First-principles data

Within r2SCAN, Lu$_{6}$Zr$_{21}$C$_{26}$ (I4mm, No. 107) is found to have a crystal density of 7.56 g cm⁻³, a decomposition energy ΔE$_{d}$ (compound minus competing phases) of 28 meV/atom, a cohesive energy of the solid of 7.35 eV atom⁻¹ and a Fermi-level density of states of 0.23 per eV per atom.

Within r2SCAN, Mg$_{4}$Al$_{6}$O$_{12}$S (I$\bar{4}$3m, No. 217) is found to have a crystal density of 2.57 g cm⁻³, a decomposition energy ΔE$_{d}$ (compound minus competing phases) of 44 meV/atom and a cohesive energy of the solid of 5.92 eV atom⁻¹.

Within r2SCAN, AgRh$_{2}$O$_{4}$ (P2/m, No. 10) is found to have a crystal density of 6.25 g cm⁻³, a decomposition energy ΔE$_{d}$ (compound minus competing phases) of 106 meV/atom, a cohesive energy of the solid of 4.30 eV atom⁻¹ and a Fermi-level density of states of 0.27 per eV per atom.

Within r2SCAN, Sc$_{4}$Zr$_{4}$In (I4/mmm, No. 139) is found to have a crystal density of 5.20 g cm⁻³, a decomposition energy ΔE$_{d}$ (compound minus competing phases) of 110 meV/atom, a cohesive energy of the solid of 4.66 eV atom⁻¹ and a Fermi-level density of states of 1.40 per eV per atom.

Within r2SCAN+rVV10, BaLa$_{3}$Ga$_{4}$ (Pmm2, No. 25) is found to have a crystal density of 5.90 g cm⁻³, a decomposition energy ΔE$_{d}$ (compound minus competing phases) of 54 meV/atom, a cohesive energy of the solid of 3.98 eV atom⁻¹ and a Fermi-level density of states of 0.75 per eV per atom.

Within r2SCAN+rVV10, MnIn$_{30}$SiAs$_{32}$ (P$\bar{4}$3m, No. 215) is found to have a crystal density of 5.54 g cm⁻³, a decomposition energy ΔE$_{d}$ (compound minus competing phases) of 13 meV/atom, a cohesive energy of the solid of 3.24 eV atom⁻¹ and a Fermi-level density of states of 0.00 per eV per atom.

Ba$_{2}$NbO$_{4}$ (I4/mmm, No. 139) was studied in r2SCAN, where its crystal density equals 6.36 g cm⁻³, its decomposition energy ΔE$_{d}$ (compound minus competing phases) equals 6 meV/atom, its cohesive energy of the solid equals 6.15 eV atom⁻¹ and its Fermi-level density of states equals 0.30 per eV per atom.

BeAl2GeN4 (Pc) was studied in r2SCAN, where its crystal density equals 4.04 g cm⁻³, its decomposition energy ΔE$_{d}$ (compound minus competing phases) equals 18 meV/atom and its cohesive energy of the solid equals 5.42 eV atom⁻¹.

Na7CuCl8 (Fm-3m) was studied in r2SCAN+rVV10, where its crystal density equals 2.55 g cm⁻³, its decomposition energy ΔE$_{d}$ (compound minus competing phases) equals 40 meV/atom and its cohesive energy of the solid equals 3.33 eV atom⁻¹.

Within r2SCAN, BaFeN$_{2}$ (Cmce, No. 64) is found to have a crystal density of 5.81 g cm⁻³, a decomposition energy ΔE$_{d}$ (compound minus competing phases) of -18 meV/atom and a cohesive energy of the solid of 4.65 eV atom⁻¹.

Within r2SCAN+rVV10, Rb$_{7}$InTe$_{4}$ (R$\bar{3}$m, No. 166) is found to have a crystal density of 3.46 g cm⁻³, a decomposition energy ΔE$_{d}$ (compound minus competing phases) of 70 meV/atom and a cohesive energy of the solid of 2.57 eV atom⁻¹.

VS2 (P63/mmc) was studied in r2SCAN+rVV10, where its crystal density equals 3.65 g cm⁻³, its decomposition energy ΔE$_{d}$ (compound minus competing phases) equals 22 meV/atom, its cohesive energy of the solid equals 4.74 eV atom⁻¹ and its Fermi-level density of states equals 0.24 per eV per atom.